Q: What does r2SCAN+rVV10 with HSE06 band edges give for Fm-3m HfO2(110) on F-43m InP(110)?
A: The VBO (HfO2 − InP) is -2.94 eV and the CBO (HfO2 − InP) is 1.11 eV.

Task: estimate the r2SCAN+rVV10 result for a ZnSe (110)/MgO (100) stack.
Answer: W_sep 0.29 J/m^2, minimum interfacial distance 2.91 Å and interfacial dipole shift 0.37 eV